Calculated properties

formula; symmetry; case; method; remark; result; measured
orthorhombic ordered Ba₀.₃₇₅Sr₀.₆₂₅S; Amm2; -; MACE-MPA-0 (machine-learned potential); -; energy of formation -2.01 eV per atom; -
triclinic ordered Ge₁.₇₅Si₁.₂₅C; P1; B_C (site 1 of 4), 1 in 8; HSE06; -; density of states within about 0.4 eV of the Fermi level 0.065 states/eV per atom; -
orthorhombic SiS (silicon monosulfide); Cmc2₁; two-dimensional structure, 2 layers; r2SCAN+D3(BJ); -; "mean distance to the nearest neighbour 2.151 Å; height between the outermost atoms 10.87 Å; mean spacing of the layers 6.807 Å"; -
Sr6Sb3O2; I4/mmm; (101) surface, 9.7 Å film; r²SCAN; -; "mean distance to the nearest neighbour 2.704 Å; distance between the film's outermost nuclei 8.959 Å; shortest distance between two atoms 2.363 Å"; -
L12 Pt3Pb; Pm-3m; -; HSE06; -; "Poisson's ratio (Hill average) 0.379; longitudinal speed of sound in a polycrystal 3.706 km/s; transverse speed of sound in a polycrystal 1.637 km/s; elastic Debye temperature 214.1 K"; -
YRh2B2C; I4/mmm; (100) surface, 9.4 Å film; LDA; doubtful: it includes the strain energy of another functional's geometry; surface energy 2.30 J/m²; -
TiNbCu; P4/nmm; -; PET-OMat-S (machine-learned potential); -; "elastic constant C44 29.11 GPa; Poisson's ratio (Hill average) 0.380; longitudinal speed of sound in a polycrystal 5.034 km/s; transverse speed of sound in a polycrystal 2.214 km/s; elastic Debye temperature 297.0 K"; -
cubic ordered Ba₀.₅Sr₀.₅TiO₃; Fm3̄m; -; TPSS; -; calculated band gap 2.07 eV; Ba0.5Sr0.5TiO3 (alloy, Pm-3m): optical gap = 3.05 eV (film, spin-coated at 5500 rpm on Si, annealed at 850 C, Tauc plot from reflectance)
tetragonal Y₂Rh₂Au; P4/mbm; -; HSE06; -; calculated band gap 0.00 eV; -
trigonal Ni₂AgIn₂(112̄0) slab; P3m1; 8.6 Å film; LDA; -; work function 4.64 eV; -
monoclinic Al₂O₃ (alumina); C2/c; (010) surface plane, 11.5 Å film; TASK; -; electron affinity 1.23 eV; Al2O3 (phase not stated): electron affinity = 1 eV
orthorhombic ordered Cd₀.₇₅Hg₀.₂₅O(010) slab; Pmn2₁; 12.7 Å film; r²SCAN; -; surface energy 0.74 J/m²; -
HfV3C4; R-3m; (11-20) surface, 6.0 Å film; HSE06; -; density of states within about 0.2 eV of the Fermi level 0.338 states/eV per atom; -
Sn2HgS3; I4/mmm; (100) surface, 3.9 Å film; PET-OMat-S (machine-learned potential); -; surface energy 0.13 J/m²; -
RhAu8; I4/mmm; (100) surface, 8.6 Å film; HSE06; -; calculated band gap 0.00 eV; -
LiRuF6; P312; -; r²SCAN; -; "lattice constant a 4.831 Å; lattice constant c 4.571 Å"; -
Cs2BrClF12; R-3; -; SevenNet-0 (machine-learned potential); -; bulk modulus 12 GPa; -
Sb₂Se₂S; -; two-dimensional structure; r2SCAN+D4; -; mean electron mass 0.16 electron masses; -
orthorhombic Y₂CuGe₆(010) slab; Amm2; 6.0 Å film; PET-OMAD-S (machine-learned potential); -; surface energy 1.04 J/m²; -
BaSrRhO3; C2/m; (100) surface, 13.0 Å film; r²SCAN; -; "mean distance to the nearest neighbour 2.214 Å; distance between the film's outermost nuclei 10.77 Å; shortest distance between two atoms 1.931 Å"; -
ScTi4Ir5; P4/mmm; (110) surface, 8.3 Å film; LDA; -; work function 3.98 eV; -
hexagonal YVN₂(112̄0) slab; P6₃/mmc; 7.7 Å film; r²SCAN; doubtful; largest spin moment on one atom 1.134 μB; -
Ti2Au; I4/mmm; neutral Ti vacancy, 27-atom cell, Ti-rich; rMS-RPBEl; doubtful: it includes the strain energy of another functional's geometry; defect formation energy 3.06 eV; -
monoclinic Al₆N₄PSb; Cm; V_Al× (site 1 of 6), 24-atom cell; r²SCAN; -; density of states within about 0.4 eV of the Fermi level 0.052 states/eV per atom; -
tetragonal Sc₄RuAg₃(110) slab; P4/mmm; 9.2 Å film; PBEsol; -; surface energy 1.42 J/m²; -
alpha-CuP₂O₄H₄; -; Hᵢ×, 44-atom cell, from the pure elements; rVV10; -; defect formation energy 0.10 eV; -
tetragonal W₄Mo₅; I4/mmm; -; HSE06; -; density of states within about 0.4 eV of the Fermi level 0.445 states/eV per atom; -
monoclinic ordered Cs₀.₄Na₀.₄Li₀.₂Br; C2/m; -; PBEsol; -; volume 32.6 Å³ per atom; -
orthorhombic ordered Cd₀.₅Hg₀.₅Te; Fdd2; -; r²SCAN; -; volume 35.4 Å³ per atom; -
TiVO4; -; (010) film, about 8 Å thick ({100} on the underlying tetragonal axes), with Se for the outermost O; HSE06; doubtful; electron affinity 4.50 eV; -
hexagonal Hf₂RuAl₃(101̄0) slab; P6₃/mmc; 13.6 Å film; vdW-DF-cx; -; calculated band gap 0.00 eV; -
Cd4ZnTe5; I-4; (100) surface, 5.1 Å film; HSE06; -; ionization potential 5.83 eV; -